Computed values

r²SCAN predicts that rhombohedral Li2TaNbSe6 (lithium tantalum niobium selenide) (R3) has a hole mass (harmonic mean over directions) of 2.526 m_e, a highest zone-centre vibration of the computed cell of 303.4 cm⁻¹ and an energy of mixing from LiTaSe3 and LiNbSe3 in the R3c structure of -0.370 meV/atom.
TASK gives tetragonal SnSi9 (tin silicide) (I-4) a hole mass (harmonic mean over directions) of 0.202 m_e.
r²SCAN gives NaRhSe2 (R-3m) a hole mass (harmonic mean over directions) of 1.643 m_e.
PBEsol gives triclinic KNaI2Cl4 (P-1) (remark: doubtful) a hole mass (harmonic mean over directions) of 1.778 m_e.
PBEsol gives SrCuAgSiSSe3 (P1) a hole mass (harmonic mean over directions) of 0.887 m_e, a shear modulus (Hill average) of 17.50 GPa, a Young's modulus (Hill average) of 46.24 GPa, a Poisson's ratio (Hill average) of 0.321 and a longitudinal speed of sound in a polycrystal of 3.588 km/s.
LDA gives AsSeI (P3m1) a hole mass (harmonic mean over directions) of 0.505 m_e.
PBEsol gives monoclinic MgHgO2 (magnesium mercury oxide) (C2/c) a hole mass (harmonic mean over directions) of 1.043 m_e, a shear modulus (Hill average) of 40.85 GPa, a Young's modulus (Hill average) of 107.8 GPa, a Poisson's ratio (Hill average) of 0.319, a longitudinal speed of sound in a polycrystal of 4.329 km/s and a transverse speed of sound in a polycrystal of 2.230 km/s.
HSE06 predicts that monoclinic Cs3RbTl2In2Te4 (Pm) has a hole mass (harmonic mean over directions) of 0.933 m_e and an energy of mixing from Cs2TlInTe2 and Rb2TlInTe2 in the Pm structure of -0.988 meV/atom.
PBEsol predicts that cubic Rb3OI (Pm-3m) has a hole mass (harmonic mean over directions) of 0.945 m_e, a shear modulus (Hill average) of 11.73 GPa, a Young's modulus (Hill average) of 29.01 GPa, an elastic constant C11 of 38.93 GPa and an elastic constant C12 of 8.08 GPa.
HLE16 gives orthorhombic Y2Sc2GaN5 (yttrium scandium gallium nitride) (Immm) a hole mass (harmonic mean over directions) of 0.440 m_e.
WC predicts that tetragonal LiCo2GaSe4 (lithium cobalt gallium selenide) (I-42m) (remark: doubtful) has a hole mass (harmonic mean over directions) of 2.028 m_e.
LDA gives LiMgP (R-3m) a hole mass (harmonic mean over directions) of 0.421 m_e.
r²SCAN gives rhombohedral Y3Se2SF3 (R32) a hole mass (harmonic mean over directions) of 0.568 m_e, a highest zone-centre vibration of the computed cell of 364.4 cm⁻¹ and an energy of mixing from YSeF and YSF in the P-6m2 structure of 6.736 meV/atom.
rVV10 predicts that trigonal Ga3Al3TeSe2S3 (P31m) has a hole mass (harmonic mean over directions) of 0.395 m_e, a shear modulus (Hill average) of 16.45 GPa, a Young's modulus (Hill average) of 41.89 GPa, a highest zone-centre vibration of the computed cell of 398.0 cm⁻¹, an energy of mixing from GaAlTeS and GaAlSeS in the P3m1 structure of -1.033 meV/atom and a Poisson's ratio (Hill average) of 0.274.
r²SCAN+D3(BJ) gives orthorhombic RbBeBr3 (rubidium beryllium bromide) (Cmc21) a hole mass (harmonic mean over directions) of 1.571 m_e.
r²SCAN predicts that triclinic KLa2TaS4O2 (P-1) (remark: doubtful) has a hole mass (harmonic mean over directions) of 2.170 m_e.
PBEsol gives KCd2InTe2Se2 (Fmm2) a hole mass (harmonic mean over directions) of 0.335 m_e, a shear modulus (Hill average) of 8.58 GPa, a Young's modulus (Hill average) of 23.05 GPa, a highest zone-centre vibration of the computed cell of 223.0 cm⁻¹, a Poisson's ratio (Hill average) of 0.343 and a longitudinal speed of sound in a polycrystal of 2.687 km/s.
LAK predicts that monoclinic K2ThGeSeS3 (Pm) (remark: doubtful) has a hole mass (harmonic mean over directions) of 0.731 m_e.
PBEsol predicts that tetragonal Cs4TlBr5 (cesium thallium bromide) (I4) (remark: doubtful) has a hole mass (harmonic mean over directions) of 2.005 m_e.
r²SCAN gives tetragonal Ba2ScAsS2O4 (I4/mmm) a hole mass (harmonic mean over directions) of 0.680 m_e.
r²SCAN predicts that rhombohedral CdGaSbSe (R3m) has a hole mass (harmonic mean over directions) of 0.100 m_e.
r²SCAN gives Cs2MgBr4 (I4/mmm) a hole mass (harmonic mean over directions) of 1.631 m_e.
LDA gives monoclinic SnSi2Ge3N8 (Pm) a hole mass (harmonic mean over directions) of 1.210 m_e and an energy of mixing from SnSi5N8 and SnGe5N8 in the Pm structure of -5.331 meV/atom.
TPSS gives Mg2AgAlSe4 (I-42m) a hole mass (harmonic mean over directions) of 1.601 m_e.